Calculated properties

tetragonal zircon BiVO₄ [I4₁/amd], (101) facet, top layer Bi, then 2 O, from the bulk band edges
functional: r²SCAN
IP: 6.11 eV

BaY₂NiO₅ [Immm], (011) facet, top layer half a plane of Ba, then O, from the bulk band edges
functional: HSE
IP: 3.58 eV

Ba₂InSbO₆ [Fm-3m], (100) facet, top layer O, then 2 Ba, from the bulk band edges
functional: r²SCAN
IP: 4.15 eV

Ag₂MgSiTe₄ [I-42m], (001) facet, top layer half a plane of Ag, then 2 Te, from the bulk band edges
functional: r²SCAN+rVV10
IP: 4.88 eV